Computed values

tetragonal Ta₃Nb₂ (I4/mmm), neutral point defect V_Nb, supercell of 25 atoms by HSE06 hybrid DFT → density of states within about 0.4 eV of the Fermi energy 1.124 states/eV per atom